Crystal  System  Functional  Remark  Result
O interstitial near the amorphous SiO<sub>2</sub>/amorphous InGaZnO<sub>4</sub> interface  2.9 Å into the amorphous InGaZnO4 from interface 2, bonded to 2 O + 1 Zn at charge +2, bonded to 1 In + 1 Si + 2 Zn at charge -2  TASK  one site in one model; the glass itself may hold the carrier; its depth differs with its charge; the same calculation in HSE06 missed its lab check  thermodynamic transition level ε(+1/0) relative to the valence band maximum of amorphous InGaZnO<sub>4</sub> 0.24 eV
an O vacancy with added 2 H near the interface of amorphous Al2O3 on amorphous InGaZnO4  0.7 Å into the amorphous InGaZnO4 from interface 2  r²SCAN  one site in one model; one charge is only metastable; the glass itself may hold the carrier; the passivant doesn't stay bonded at the defect; an unsure charge correction; its depth differs with its charge; the same calculation in HSE06 missed its lab check  thermodynamic transition level ε(+4/+2) relative to the valence band maximum of amorphous InGaZnO<sub>4</sub> 1.86 eV